Ti5Sb3N [P63/mcm], neutral nitrogen vacancy (V_N); r²SCAN; change in total supercell magnetisation on introducing a vacancy 0.00 μ_B